According to HSE, the Sc2ZrO(10-10) surface [#194] (t_film = 10.9 Å) has a calculated band gap of 0.0 eV.

At the HSE level, a neutral missing O atom (site 1 of 5) in Ca2VMnO7 [#8] (33 atoms per supercell) shows a mean outward shift of the defect site's first shell of neighbours of 0.146 Å and a largest shift of a host atom of 0.734 Å.

At the PET-OMat-S (machine-learned potential) level, Ti4Nb2Ni9 [Cm] shows a shear modulus (Hill average) of 54.08 GPa, a Young's modulus (Hill average) of 146.5 GPa, a highest zone-centre vibration of the computed cell of 280.9 cm⁻¹, an energy of mixing from Ti2Ni3 and Nb2Ni3 in the C2/m structure of 2.394 meV/atom, a Poisson's ratio (Hill average) of 0.354 and a longitudinal speed of sound in a polycrystal of 5.601 km/s.

At the r2SCAN+D3(BJ) level, a Na substitutional on Ga in GaSb (1/16 substitution) shows a substitution energy of 1.7 eV.

At the r2SCAN+D3(BJ) level, a P substitutional on Te (site 2 of 4) in ordered Hf0.5Ti0.5SeTe [#156] (1/12 substitution) shows a density of states within about 0.4 eV of the Fermi level of 0.292 states/eV per atom.

According to HSEsol, a Ge substitutional on Sn in CaPd4In2Sn [#166] (doped with 25% germanium) has a density of states within about 0.4 eV of the Fermi level of 0.279 states/eV per atom.

According to HSE, BeZnTe2 [#31] has a volume of 25 Å³ per atom.

At the r²SCAN level, MgLa2HfO6 [#148] shows a mean electron effective mass of 2.56 electron masses.

At the HSE level, the (100) surface of TlSe-type InGaSe2 [I4/mcm] (8.1 Å film) shows a density of states within about 0.2 eV of the Fermi level of 0.092 states/eV per atom.

At the HSE level, a neutral Zr vacancy in ZrNb2MoN4 [P3m1] (32-atom cell, from the pure elements) (remark: doubtful: it includes the strain energy of another functional's geometry) shows a formation energy of 0.8 eV.

According to r²SCAN, the (001) surface of Au5Ag2 [C2/c] (3.7 Å film) has a mean distance to the nearest neighbour of 2.753 Å, a distance between the film's outermost nuclei of 2.595 Å and a shortest distance between two atoms of 2.744 Å.

At the SevenNet-l3i5 (machine-learned potential) level, Ba2PdSe [R-3m] shows a bulk modulus of 28 GPa.

At the r²SCAN level, Al3NP2 [P63mc] shows a lattice constant a of 3.616 Å and a lattice constant c of 17.87 Å.

At the GGA-PBEsol level, the (11-20) surface of CsGaBiH [P3m1] (9.1 Å film) shows an ionization potential of 3.8 eV.

According to optB88-vdW, the Hf2Au3Cu(110) surface [#99] (t_film = 7.4 Å) has a work function of 4.7 eV.

At the r²SCAN level, a Ta substitutional on Zr in Cs2ZrO3 [#63] (1/6 substitution) (remark: doubtful) shows a substitution energy of 2.6 eV.